First-principles data

Task: estimate the r2SCAN+rVV10 result for Cs3RbK2H6 [C2/m].
Answer: electrons per atom (filled shells, H 1s) 1.6 and band centre from the valence band top (filled shells, H 1s) -0.63 eV

Task: estimate the r2SCAN result for NdPdSb2 [P4/nmm].
Answer: electrons per atom (filled shells, Nd 5d) 2.2, band centre from the Fermi level (filled shells, Nd 5d) -2.47 eV, electrons per atom (filled shells, Pd 4d) 9.4, band centre from the Fermi level (filled shells, Pd 4d) -3.23 eV, electrons per atom (filled shells, Sb 5s) 1.6 and band centre from the Fermi level (filled shells, Sb 5s) -9.50 eV

Q: What does r2SCAN+rVV10 give for K2Li2NpTe4 [C2/m]?
A: The electrons per atom (filled shells, K 3p) is 6.0, the band centre from the valence band top (filled shells, K 3p) is -13.65 eV, the electrons per atom (filled shells, Np 6d) is 2.4, the electrons per atom (filled shells, Np 5f) is 4.0, the band centre from the valence band top (filled shells, Np 5f) is -0.85 eV and the electrons per atom (filled shells, Te 5s) is 1.7.

Q: What does r2SCAN give for Nb3V3Sn2 [Pmm2]?
A: The electrons per atom (filled shells, Sn 5p) is 3.0 and the band centre from the Fermi level (filled shells, Sn 5p) is -3.30 eV.

Q: What does r2SCAN give for Tb3Au3Ga8 [Immm]?
A: The electrons per atom (filled shells, Ga 4p) is 2.3 and the band centre from the Fermi level (filled shells, Ga 4p) is -4.10 eV.

Task: estimate the r2SCAN result for MgCo2Si [P4/mmm].
Answer: electrons per atom (filled shells, Co 3d) 8.1, band centre from the Fermi level (filled shells, Co 3d) -2.06 eV, electrons per atom (filled shells, Si 3p) 3.1 and band centre from the Fermi level (filled shells, Si 3p) -5.14 eV

Task: estimate the r2SCAN+rVV10 result for C14H10ClP [P21].
Answer: electrons per atom (filled shells, C 2p) 3.1, electrons per atom (filled shells, H 1s) 0.7, band centre from the valence band top (filled shells, H 1s) -5.50 eV, electrons per atom (filled shells, P 3p) 2.7, electrons per atom (filled shells, Cl 3p) 5.3 and band centre from the valence band top (filled shells, Cl 3p) -3.05 eV

Q: What does r2SCAN+rVV10 give for Rb2Pd3ThS6 [Fmmm]?
A: The electrons per atom (filled shells, Rb 4p) is 6.0, the band centre from the valence band top (filled shells, Rb 4p) is -10.33 eV, the electrons per atom (filled shells, Pd 4d) is 8.9, the band centre from the valence band top (filled shells, Pd 4d) is -2.52 eV, the electrons per atom (filled shells, Th 6d) is 2.4 and the electrons per atom (filled shells, Th 5f) is 0.6.